compound	space group	case	method	remark	formation enthalpy [eV]
Ca2Pd2Cu4P5	I4/mmm	neutral Ca vacancy, 26-atom cell, from the pure elements	r²SCAN+SOC	-	3.2
BaSrPBr	R3m, #160	neutral Sr vacancy, 28-site supercell, all Δμ = 0 relative to the elemental phases	AM05	doubtful: it includes the strain energy of another functional's geometry	4.5
Ga4Al3P4As3	Imm2, #44	neutral Ga vacancy (site 3 of 4), 28-site supercell, all Δμ = 0 relative to the elemental phases	HSE06 hybrid DFT	doubtful: it includes the strain energy of another functional's geometry	4.7
Ba3ScZr2O9	P-3m1, #164	neutral Ba on the Zr site, 30-site supercell, all Δμ = 0 relative to the elemental phases	SevenNet-0 (machine-learned potential)	-	7.1
Zr3S2Se3Te	-	neutral Se on the Zr site (next to 1 S, 4 Se and 1 Te) in a sheet, 27-site supercell, all Δμ = 0 relative to the elemental phases	SevenNet-l3i5 (machine-learned potential)	-	4.6
ZnSiO3 (zinc metasilicate)	Pnma, #62	neutral O vacancy (4-fold site), 40-site supercell, all Δμ = 0 relative to the elemental phases	HSE06 hybrid DFT	doubtful: it includes the strain energy of another functional's geometry	5.8
ZrAu3	Pmmn, #59	neutral Au vacancy (site 1 of 2), 32-atom cell, Zr-rich growth conditions	HSE06 hybrid DFT	doubtful: it includes the strain energy of another functional's geometry	0.8
InGa3AsSb3	Pmm2, #25	neutral As on the Sb site (site 3 of 3), 32-site supercell, all Δμ = 0 relative to the elemental phases	r2SCAN meta-GGA	-	-0.3
Mg3Pd12Ga	P4/mmm, #123	neutral Pd vacancy (site 4 of 5), 32-site supercell, all Δμ = 0 relative to the elemental phases	DFT (PBEsol)	-	1.4
WRu3Si2	P4/mmm	neutral N interstitial, 24-atom cell, from the pure elements	rev-vdW-DF2	doubtful: it includes the strain energy of another functional's geometry	-0.5
TiCu7Al5	C2, #5	neutral Cu vacancy (site 3 of 3), 26-site supercell, all Δμ = 0 relative to the elemental phases	DFT (PBEsol)	-	1.3
Hf4RhCu	P4/mmm, #123	neutral Rh on the Hf site (next to 9 Hf and 4 Rh), 24-site supercell, all Δμ = 0 relative to the elemental phases	vdW-DF-C09	doubtful: it includes the strain energy of another functional's geometry	0.6